crystal  symmetry  system  method  remark  substitutional energy [eV]
Co3Si  P6_3/mmc  Al substituting for Si (Al_{Si}), substituted fraction x = 1/6  r2SCAN+rVV10  doubtful: the cells may be in different spin or electronic states, so their differences needn't come from the stated change  -1.35
PdAu3In  C2/c  Al substituting for In (Al_{In}), substituted fraction x = 1/6  r2SCAN meta-GGA  -  -0.27
ordered Mg0.5Cd0.25Zn0.25O  P-4m2  Ga substituting for Zn (Ga_{Zn}), substituted fraction x = 1/8  DFT (PBEsol)  -  -0.80
GaSb  -  Be substituting for Ga (Be_{Ga}), substituted fraction x = 1/16  r2SCAN+rVV10  doubtful  0.53
Y3Ni6Al2  Im-3m  Zr substituting for Y (Zr_{Y}), substituted fraction x = 1/12  HSE06 hybrid DFT  -  0.20
SiO2  Cmc2_1  H substituting for O (H_{O}) (site 2 of 5), substituted fraction x = 1/16  HSE06 hybrid DFT  -  6.93
Ni3C  R-3c  S substituting for C (S_{C}), substituted fraction x = 1/8  DFT-LDA  doubtful: it includes the strain energy of another functional's geometry  0.00
Rh6Al2B  Fm-3m  Cd substituting for Al (Cd_{Al}), substituted fraction x = 1/8  OFR2  doubtful: it includes the strain energy of another functional's geometry  1.76
PbCdS2  P1  Al substituting for Cd (Al_{Cd}) (site 3 of 3), substituted fraction x = 1/6  DFT-LDA  doubtful: it includes the strain energy of another functional's geometry  -0.46
Sc2RhGa8  Cmmm  Hf substituting for Sc, 1 in 6  r2SCAN+SOC  doubtful: it includes the strain energy of another functional's geometry  0.59
tetragonal SrSi2  -  Zr substituting for Sr (Zr_{Sr}), substituted fraction x = 1/10  r2SCAN+SOC  -  0.83
RhPt2  I4/mmm  Ni substituting for Rh (Ni_{Rh}), substituted fraction x = 1/9  SevenNet-0 (machine-learned potential)  -  -0.19
L12 Pt3In  Pm-3m  Bi substituting for In (Bi_{In}), substituted fraction x = 1/8  r2SCAN+SOC  doubtful: it includes the strain energy of another functional's geometry  1.64
Zr3GeO8  I-42m  Co substituting for Ge, 1 in 4  AM05  doubtful: it includes the strain energy of another functional's geometry  3.87
Cr  Pm-3n  Ru substituting for Cr (12-fold site), 1 in 32  PET-OMat-S (machine-learned potential)  -  -0.08
IrCo5Al6  C2/m  Ni substituting for Co (Ni_{Co}) (site 1 of 3), substituted fraction x = 1/15  DFT (PBEsol)  -  0.08
Zr3Cu4Si4  C2/m  W substituting for Zr (W_{Zr}) (12-fold site), substituted fraction x = 1/9  DFT-LDA  doubtful: it includes the strain energy of another functional's geometry  2.66
Cu2CdGeSe3Te  Cm  Bi substituting for Te (Bi_{Te}), substituted fraction x = 1/4  DFT-LDA  doubtful: it includes the strain energy of another functional's geometry  1.19
skippenite (Bi2Se2Te)  R-3m  Na substituting for Bi, 1 in 14  HSE06 hybrid DFT  doubtful: it includes the strain energy of another functional's geometry  0.43
Ru2Al3  I4/mmm  Ga substituting for Ru (Ga_{Ru}), substituted fraction x = 1/18  MACE-MPA-0 (machine-learned potential)  -  1.81
Cd3SnSe4  I-42m  Tl substituting for Sn (Tl_{Sn}), substituted fraction x = 1/4  DFT (PBEsol)  -  0.03
CaZn2GaSi  I-4m2  Pb substituting for Ga (Pb_{Ga}), substituted fraction x = 1/5  HSE06 hybrid DFT  doubtful  0.92
KCuS  Pnma  I substituting for S (I_{S}), substituted fraction x = 1/8  DFT-LDA  doubtful: it includes the strain energy of another functional's geometry  1.78
CuAl2-type Ta2Ni  I4/mcm  V substituting for Ni, 1 in 8  HSE06 hybrid DFT  -  1.36